When a (010) slab of Ge2STe [Cm] (t_film = 8.0 Å) is calculated with HSE, the ionization potential is 5.10 eV.
We ran LDA on a B(O) center in spinel Ti2LiO4 (dopant: B, 12.5%) and found that its density of states within about 0.4 eV of the Fermi level is 0.327 states/eV per atom.
When Al substituting for Zn (site 4 of 4) in MgCdZn4O6 [P3m1] (1 in 12) is calculated with GGA-PBE, the substitution energy is -3.12 eV.
When TlYS2 [R-3m] is calculated with r²SCAN, the volume is 26.2 Å³/atom.
When CdPbSeTe [R3m] is calculated with PET-OMat-S (machine-learned potential), the elastic constant C44 is 15.39 GPa, the Poisson's ratio (Hill average) is 0.349, the longitudinal speed of sound in a polycrystal is 2.970 km/s, the transverse speed of sound in a polycrystal is 1.432 km/s and the elastic Debye temperature is 155.4 K.
We ran GGA-PBEsol on Sn8Cu5Au3 [P2/m] and found that its density of states within about 0.4 eV of the Fermi level is 0.345 states/eV per atom.
When a Ga(Mo) center in MoTaO4 [P-6m2] (1 of 4 replaced) is calculated with rev-vdW-DF2 (remark: doubtful), the density of states within about 0.4 eV of the Fermi level is 0.481 states/eV per atom.
We ran PW91 on a (10-10) slab of Hg2Na [P6/mmm] (t_film = 4.5 Å) (remark: doubtful: it includes the strain energy of another functional's geometry) and found that its surface energy is 0.33 J/m2.